Simulation summary

[HSE06 hybrid DFT] β-carborundum, Mn_Si, 3C polytype, charge 0, spin 3/2, about Cs symmetry, nucleus: Si with 4 C at 1.87 to 1.89 Å, 3.12 Å from the atom with the most spin, mean of 2 alike (remark: the isotropic part lacks core polarization): ²⁹Si isotropic hyperfine coupling constant = -14.7 MHz, axial spin-dipolar term b of the ²⁹Si A-tensor (A∥ = a_iso + 2b) = -1.04 MHz